{"compound": "O-site N dopant in amorphous InGaZnO (In/Ga/Zn = 3/2/1)", "system": "host O site with Ga/Zn/In/In neighbours originally at 1.89/1.94/2.18/2.49 Å", "method": "r2SCAN", "remark": "a learned potential made the glass; not checked against measurements, and a related check on crystals missed; the RPA puts such levels lower in energy; one site in one model", "(+1/-1) charge transition level below the CBM [eV]": 0.76}
{"compound": "first intermediate in the aqueous cleavage of the Si-O bond of Si(OH)F2-OSiH3 (a cluster model of SiO2) by water (helped by H3PO4)", "system": "3 further explicit waters, etchant at 1 mol/L, associative path; at this point: adduct", "method": "ωB97M-V/SMD//B3LYP-D4", "Wiberg bond index (WBI) for the Si-O bond to the departing group": 0.71, "IAO charge on the central Si atom [e]": 1.99, "IAO partial charge of the leaving oxygen atom [e]": -1.03}
{"compound": "a Si dangling bond (backed by three O) near the interface of SiO2 on Si(110)", "system": "4.3 Å into the amorphous SiO2 from interface 2, total charge 0, reaction: Si• + H2 → Si-H + H", "method": "r2SCAN+rVV10", "remark": "one path at one site in one model; the same calculation in HSE06 missed its lab check", "energy of the transition state with respect to the neutral dangling bond plus free H2 [eV]": 0.44, "ΔE_rxn (separated reactants → separated products) [eV]": 0.40}
{"compound": "amorphous oxide with a metal composition of In:Ga:Zn = 10:1:1", "system": "In atom (bonded to 5 O; 2.83 Å from the defect) at an O vacancy (charge +2; the missing O was bonded to 4 In; nearest metals In at 2.3 Å, In at 2.4 Å, In at 2.4 Å, In at 2.8 Å and In at 3.4 Å)", "method": "r2SCAN", "remark": "such values missed their lab check, which had only other elements; a learned potential made the glass", "¹¹⁵In nuclear quadrupole coupling constant (C_Q) [MHz]": -419, "asymmetry parameter of the nuclear quadrupole interaction": 0.50}